First-principles data

HfSnSi2O8 in I-4m2, #119
functional: hybrid DFT (HSE06)
volume: 10.6 Å³/atom

B3AlP3As in Pmm2
functional: PET-OMat-S (machine-learned potential)
shear modulus (Hill average): 85.34 GPa
Young's modulus (Hill average): 206.9 GPa
Poisson's ratio (Hill average): 0.212
Vickers hardness (empirical estimate): 12.89 GPa
longitudinal speed of sound in a polycrystal: 8.402 km/s
transverse speed of sound in a polycrystal: 5.077 km/s

NbVN2 in Pmm2, #25, 1 + 1 superlattice
functional: DFT (PBEsol)
volume: 9.5 Å³/atom

Sc2AuAl3 in R-3m, #166
functional: BEEF-vdW
density of states within about 0.2 eV of the Fermi level: 0.803 states/eV per atom